According to r2SCAN meta-GGA, an In atom (bonded to 5 O; 2.60 Å from the defect) at interstitial H (charge -1; as a hydroxyl; nearest metals In at 2.6 Å, Zn at 2.6 Å, In at 2.7 Å, Zn at 2.7 Å and In at 2.8 Å) in amorphous In-Ga-Zn oxide (In:Ga:Zn = 5:1:6) (remark: not checked against measurements; a learned potential made the glass; the structure isn't a minimum in HSE06; it may ionize in a larger cell; metals trap two of the electrons, and in HSE06 such forms are almost never as stable as charge +1; without the cell's charged background, about 0.2 eV higher per unit of positive charge; with the core hole its sign may differ) has an initial-state In 1s binding-energy shift (relative to its element's mean in the defect-free film) of -0.01 eV and an initial-state In 1s binding-energy shift (relative to the same atom without the defect) of 0.25 eV.
According to r2SCAN meta-GGA, an In atom (bonded to 6 O; 2.46 Å from the defect) at interstitial H (charge +1; as a hydroxyl; nearest metals Ga at 2.4 Å, In at 2.5 Å, Ga at 2.5 Å, Zn at 2.6 Å and Ga at 2.9 Å) in amorphous oxide with a metal composition of In:Ga:Zn = 2:2:1 (remark: not checked against measurements; a learned potential made the glass; without the cell's charged background, about 0.2 eV higher per unit of positive charge; with the core hole its sign may differ) has an initial-state In 1s binding-energy shift (relative to its element's mean in the defect-free film) of -0.11 eV and an initial-state In 1s binding-energy shift (relative to the same atom without the defect) of 0.23 eV.
At the r2SCAN meta-GGA level, an In atom (bonded to 5 O; 2.56 Å from the defect) at an O vacancy (charge +2; the missing O was bonded to 3 In; nearest metals In at 1.9 Å, In at 2.2 Å, In at 2.6 Å, In at 3.5 Å and In at 3.7 Å) in amorphous oxide with a metal composition of In:Ga:Zn = 10:1:1 (remark: not checked against measurements; a learned potential made the glass; the structure isn't a minimum in HSE06; includes a lasting rearrangement of the glass; without the cell's charged background, about 0.2 eV higher per unit of positive charge; with the core hole its sign may differ) shows an initial-state In 1s binding-energy shift (relative to its element's mean in the defect-free film) of -0.08 eV and an initial-state In 1s binding-energy shift (relative to the same atom without the defect) of 0.42 eV.
At the r2SCAN meta-GGA level, an In atom (bonded to 6 O; 3.91 Å from the defect) at an O vacancy holding one H (charge -1; as H on metal; the missing O was bonded to 2 In and 1 Ga; nearest metals In at 1.9 Å, Ga at 2.1 Å, In at 2.3 Å, Zn at 2.7 Å and Zn at 3.2 Å) in amorphous oxide with a metal composition of In:Ga:Zn = 2:1:1 (remark: not checked against measurements; a learned potential made the glass; it may ionize in a larger cell; metals trap two of the electrons, and in HSE06 such forms are almost never as stable as charge +1; without the cell's charged background, about 0.2 eV higher per unit of positive charge; with the core hole its sign may differ) shows an initial-state In 1s binding-energy shift (relative to its element's mean in the defect-free film) of 0.33 eV and an initial-state In 1s binding-energy shift (relative to the same atom without the defect) of 0.08 eV.